Simulation summary

* bare GaN(10-10), surface Ga atom (bonded to 3 N, and to N of the adsorbate; level with the adsorbate-free surface's top heavy atom) beside intact adsorbed SiH3(NiPr2), coverage 1.01 per nm²: r²SCAN+rVV10 (remark: at best metastable, as a reacted form is lower) minimum bond distance r_min(Ga–N) 1.85 Å, maximum bond distance r_max(Ga–N) 1.95 Å, length of the Ga-N bond to the adsorbed species 2.29 Å